Calculated properties

Q: What does HSE06 give for a Co$_\text{i}$ center in cubic AlSb (Δμ$_i$ = 0 for all elements, relative to the elemental phases) (remark: a lower state may be missing; a hybrid suits this metal reservoir poorly; not checked against measurements)?
A: The formation energy with the Fermi level at midgap is 0.95 eV, the ground-state defect charge for E$_F$ − E$_V$ = E$_g$/2 is 1 e, the formation energy (charge +1, Fermi level at VBM) is 0.07 eV and the formation energy (charge 0, Fermi level at VBM) is 1.36 eV.

Task: estimate the rev-vdW-DF2 with HSE06 band edges result for As on N's site in wurtzite InN [P63mc] (with the pure elements as reservoirs) (remark: an unsure finite-size correction; not converged with the cell's size; not checked against measurements).
Answer: formation energy with the Fermi level at midgap 1.22 eV and ground-state defect charge for E$_F$ − E$_V$ = E$_g$/2 1 e

Q: What does r2SCAN with HSE06 band edges give for interstitial Na in β-Ga2O3 [C2/m] (with the pure elements as reservoirs) (remark: a lower state may be missing; not checked against measurements)?
A: The formation energy with the Fermi level at midgap is 0.22 eV and the ground-state defect charge for E$_F$ − E$_V$ = E$_g$/2 is 1 e.

Task: estimate the HSE06 result for a Zn$_\text{i}$ center in polar orthorhombic O$_2$Zr (Δμ$_i$ = 0 for all elements, relative to the elemental phases) (remark: a lower state may be missing; not checked against measurements).
Answer: formation energy with the Fermi level at midgap 2.43 eV, ground-state defect charge for E$_F$ − E$_V$ = E$_g$/2 2 e, formation energy (charge +2, Fermi level at VBM) -3.10 eV and formation energy (charge 0, Fermi level at VBM) 5.50 eV

Task: estimate the r2SCAN with HSE06 band edges result for a Ga$_\text{Ge}$ center in diamond-cubic Ge [Fd$\bar{3}$m] (Δμ$_i$ = 0 for all elements, relative to the elemental phases) (remark: an unsure finite-size correction; not checked against measurements).
Answer: formation energy with the Fermi level at midgap -0.19 eV and ground-state defect charge for E$_F$ − E$_V$ = E$_g$/2 -1 e

Q: What does rev-vdW-DF2 with HSE06 band edges give for a Ge$_\text{W}$ center in 2H-S$_2$W [P6$_3$/mmc] (Δμ$_i$ = 0 for all elements, relative to the elemental phases) (remark: not checked against measurements)?
A: The formation energy with the Fermi level at midgap is 4.68 eV and the ground-state defect charge for E$_F$ − E$_V$ = E$_g$/2 is -1 e.

Q: What does r2SCAN with HSE06 band edges give for a W$_\text{i}$ center in cubic Dy$_2$O$_3$ (Δμ$_i$ = 0 for all elements, relative to the elemental phases) (remark: a lower state may be missing; an unsure finite-size correction; the guest's 4f shell is frozen; not checked against measurements)?
A: The formation energy with the Fermi level at midgap is 4.16 eV and the ground-state defect charge for E$_F$ − E$_V$ = E$_g$/2 is 3 e.

Q: What does HSE06 give for Ti on Al's site in CuAu-ordered GaAlAs2 [P-4m2] (an ordered alloy, with the pure elements as reservoirs) (remark: a hybrid suits this metal reservoir poorly; not checked against measurements)?
A: The formation energy with the Fermi level at midgap is 0.64 eV, the ground-state defect charge for E$_F$ − E$_V$ = E$_g$/2 is 0.00 e, the formation energy (charge +1, Fermi level at VBM) is 0.16 eV, the formation energy (charge 0, Fermi level at VBM) is 0.64 eV and the formation energy (charge -1, Fermi level at VBM) is 2.09 eV.

Task: estimate the HSE06 result for a C$_\text{Ta}$ center in ferroelectric LiO$_3$Ta (Δμ$_i$ = 0 for all elements, relative to the elemental phases) (remark: a hybrid suits this metal reservoir poorly; not checked against measurements).
Answer: formation energy with the Fermi level at midgap 7.85 eV, ground-state defect charge for E$_F$ − E$_V$ = E$_g$/2 -1 e, formation energy (charge +3, Fermi level at VBM) 3.37 eV and formation energy (charge -1, Fermi level at VBM) 10.59 eV

Q: What does r2SCAN with HSE06 band edges give for a K$_\text{i}$ center in HfO$_2$ [Pca2$_1$] (Δμ$_i$ = 0 for all elements, relative to the elemental phases) (remark: a lower state may be missing; not checked against measurements)?
A: The formation energy with the Fermi level at midgap is 6.05 eV and the ground-state defect charge for E$_F$ − E$_V$ = E$_g$/2 is 1 e.

Q: What does HSE06 give for a Ce$_\text{Si}$ center in beta-N$_4$Si$_3$ [P6$_3$/m] (Δμ$_i$ = 0 for all elements, relative to the elemental phases) (remark: a hybrid suits this metal reservoir poorly; not checked against measurements)?
A: The formation energy with the Fermi level at midgap is 2.36 eV, the ground-state defect charge for E$_F$ − E$_V$ = E$_g$/2 is 0.00 e, the formation energy (charge +1, Fermi level at VBM) is 2.23 eV, the formation energy (charge 0, Fermi level at VBM) is 2.36 eV, the formation energy (charge -1, Fermi level at VBM) is 5.41 eV and the formation energy (charge -3, Fermi level at VBM) is 16.79 eV.

Task: estimate the r2SCAN with HSE06 band edges result for a Si$_\text{Sr}$ center in cubic O$_3$SrTi [Pm$\bar{3}$m] (Δμ$_i$ = 0 for all elements, relative to the elemental phases) (remark: the perfect host is probably unstable at 0 K; not checked against measurements).
Answer: formation energy with the Fermi level at midgap 2.14 eV and ground-state defect charge for E$_F$ − E$_V$ = E$_g$/2 2 e